monoclinic HfO<sub>2</sub>, C interstitial defect, total magnetization (μB): 1 for q = +3, 0 for q = +2, metastable minimum for q = +3 | DD-r2SCAN (remark: one charge is never the lowest (negative U); such values missed their lab check) | reorganisation energy λ for q = +3, starting at the q = +2 equilibrium geometry: 1.34 eV | Huang–Rhys factor for lattice relaxation after the charge-state change +2 → +3, evaluated in charge state +3: 37 | accepting-mode phonon energy ħΩ for charge state +3, along the +3/+2 configuration coordinate: 32 meV | reorganisation energy λ for q = +2, starting at the q = +3 equilibrium geometry: 1.72 eV | Huang–Rhys factor for lattice relaxation after the charge-state change +3 → +2, evaluated in charge state +2: 41 | accepting-mode phonon energy ħΩ for charge state +2, along the +3/+2 configuration coordinate: 38 meV